Within r2SCAN, B4 MgSe (biaxially strained by -1% in the (0001) plane) is found to have a strain energy per atom of 1.402 meV atom⁻¹ and a mean in-plane stress σ∥ (positive = tensile) of -0.865 GPa.

CdAgPO4 (I-4) was studied in r2SCAN, where its minimum optical phonon frequency ω_min at the Γ point (imaginary modes negative) equals 55.28 cm⁻¹, its mean electronic dielectric constant ε∞ equals 2.962, its zero-frequency electronic refractive index (directional average) equals 1.721 and its double refraction (ne − no) equals -0.033.

Al2BiSbTe4 (P2/m) was studied in BEEF-vdW, where its density of states N(E) averaged over approximately EF ± 0.2 eV equals 0.415 states/eV per atom.

In2O3 (P6_3/mmc) was studied in r2SCAN, where its theoretical band-gap energy equals 1.25 eV. When In2O3 (cubic, Ia-3) is measured, the band gap is 2.8 eV (direct).